First-principles data

crystal; theory; remark; effective metal work function [eV]
crystalline NbZrC2–amorphous Al2O3 interface, with 2 interfacial O atoms per nm²; DFT (r2SCAN); "a learned potential made the glass; this method failed its lab check"; 3.754
largely disordered CuZr–amorphous HfO2 interface, with 2 interfacial O atoms per nm²; DFT (r2SCAN); "a learned potential made the glass; this method failed its lab check"; 3.641
Nb3Mo–amorphous Al2O3 interface; DFT (r2SCAN); "a learned potential made the glass; this method failed a lab check: effective work function on HfO₂"; 3.833
crystalline Cu–amorphous Al2O3 interface, with 4.5 interfacial O atoms per nm²; DFT (r2SCAN); "a learned potential made the glass; this method failed its lab check"; 5.934
Ni3Hf–amorphous HfO2 interface; DFT (r2SCAN); "a learned potential made the glass; this method failed a lab check: effective work function on HfO₂"; 3.935
crystalline MoNi–amorphous HfO2 interface, with 2 interfacial O atoms per nm²; DFT (r2SCAN); "a learned potential made the glass; this method failed its lab check"; 4.371
crystalline RuW–amorphous HfSiO4 interface; DFT (r2SCAN); "a learned potential made the glass; this method failed its lab check"; 4.526
largely disordered Ir3Pb–amorphous ZrO2 interface; DFT (r2SCAN); "a learned potential made the glass; this method failed its lab check"; 4.441
largely disordered Hf3Ru–amorphous Al2O3 interface, with 7 interfacial O atoms per nm²; DFT (r2SCAN); "a learned potential made the glass; this method failed its lab check"; 3.604
crystalline Lu on amorphous ZrO2; DFT (r2SCAN); "a learned potential made the glass; this method failed its lab check"; 3.578
crystalline NiPt on amorphous Al2O3; DFT (r2SCAN); "a learned potential made the glass; this method failed its lab check"; 5.275
crystalline Zr3Tl–amorphous HfO2 interface, with 2 interfacial O atoms per nm²; DFT (r2SCAN); "a learned potential made the glass; this method failed its lab check"; 3.582
CaIr on amorphous Al2O3; DFT (r2SCAN); "a learned potential made the glass; this method failed a lab check: effective work function on HfO₂"; 3.342
crystalline Ta3MoN4–amorphous ZrO2 interface, with 4.5 interfacial O atoms per nm²; DFT (r2SCAN); "a learned potential made the glass; this method failed its lab check"; 4.353
Sr3Ru–amorphous HfO2 interface; DFT (r2SCAN); "a learned potential made the glass; this method failed a lab check: effective work function on HfO₂"; 3.211
crystalline Ni–amorphous ZrO2 interface, with 7 interfacial O atoms per nm²; DFT (r2SCAN); "a learned potential made the glass; this method failed its lab check"; 5.759